Calculations on an H atom (neighbours In at 1.92 Å (which has 5 O), In at 1.98 Å (5 O); nearest O at 2.56 and 2.62 Å) at an O vacancy holding one H (charge +1; as H on metal; the missing O was bonded to 3 In and 1 Ga; nearest metals In at 2.2 Å, Ga at 2.3 Å, In at 2.3 Å, In at 2.7 Å and Ga at 3.6 Å) in amorphous form of InGaZnO4 with HSE06 on r²SCAN geometries (remark: such values missed their lab check, which had only other elements; a learned potential made the glass) yield a NQCC C_Q for ²H of 0.054 MHz and a quadrupolar asymmetry of 0.23. With HSE06 on r²SCAN geometries, we obtain for an H atom (neighbours Ga at 1.52 Å (which has 3 O); nearest O at 2.38 and 2.58 Å) at interstitial H (charge -1; as H on metal; nearest metals Ga at 1.5 Å, Ga at 2.9 Å, Ga at 2.9 Å, Ga at 3.0 Å and Ga at 3.0 Å) in amorphous form of Ga2O3 (remark: such values missed their lab check, which had only other elements; a learned potential made the glass; usually not the lowest form at this charge; includes a lasting rearrangement of the glass) a NQCC C_Q for ²H of 0.082 MHz and a quadrupolar asymmetry of 0.02.